According to TPSS, Ba2HfPbO6 in P4/mmm (remark: doubtful: it includes the strain energy of another functional's geometry) has a formation energy of -2.62 eV atom⁻¹.

At the PET-OMAD-S (machine-learned potential) level, CNTiV in R3m shows a formation energy of -1.19 eV atom⁻¹.

According to DFT (PBEsol), a sheet of Al2SeS has a formation energy of -0.75 eV atom⁻¹.

At the DFT (PBE) level, 2H-SiC in P63mc (started as wurtzite) (remark: doubtful: it includes the strain energy of another functional's geometry) shows a formation energy of -0.27 eV atom⁻¹. As measured, SiC (β, cubic, F-43m) has a formation enthalpy of -65 kJ/mol (298 K).

At the DFT (PBEsol) level, Cr3GaP in Pm-3m shows a formation energy of 0.46 eV atom⁻¹.

According to DFT (PBEsol), Al2GaInS6 in R3 has a formation energy of -0.82 eV atom⁻¹.

At the r2SCAN+D3(BJ) level, rock-salt MgO shows a formation energy of -3.04 eV atom⁻¹. Experiment gives it a formation enthalpy of -601.7 kJ/mol (NaCl type, 298 K).

According to DFT (PBE), Al3As4Ga2Sb in R3m has a formation energy of -0.36 eV atom⁻¹.

At the DFT (r2SCAN) level, Nb3O8Ta in Cmmm (remark: doubtful: it includes the strain energy of another functional's geometry) shows a formation energy of -2.70 eV atom⁻¹.

At the DFT-LDA level, AuCl3Cu2 in P-3m1 (remark: doubtful: it includes the strain energy of another functional's geometry) shows a formation energy of -0.27 eV atom⁻¹.

According to DFT (PBE), AlCo2Nb in P4/mmm has a formation energy of -0.36 eV atom⁻¹.

At the PBE+U level, Gd3Ge3Os2 in Cmcm shows a formation energy of -0.58 eV atom⁻¹.

At the DFT (r2SCAN) level, Al2PAs in R3m shows a formation energy of -0.69 eV atom⁻¹.

According to DFT (PBE), O6Pb2RuZr in P4/mmm has a formation energy of -1.81 eV atom⁻¹.

According to PW91, AuCs2H6Pt in Fm-3m has a formation energy of -0.29 eV atom⁻¹.

According to SevenNet-l3i5 (machine-learned potential), TaNbS5 in Amm2 (remark: doubtful: it relaxed to a cell whose proportions differ from the given one's by over 8%) has a formation energy of -0.64 eV atom⁻¹.